Simulation summary

Crystal & Symmetry & Case & Method & Distance from the Au atom to its nearest neighbour, O (charge +3) [Å] & Displacement of the Au atom from the lattice site (charge +3) [Å] & Distance from the Au atom to its nearest neighbour, O (charge 0) [Å] & Displacement of the Au atom from the lattice site (charge 0) [Å] & Distance from the Au atom to its nearest neighbour, O (charge -2) [Å] & Displacement of the Au atom from the lattice site (charge -2) [Å] \\
\hline
Aurivillius-phase SrBi2Ta2O9 & Cmc21 & Au on Bi's site & DFT (r2SCAN) & 1.96 & 0.80 & 1.99 & 1.02 & 2.34 & 0.13 \\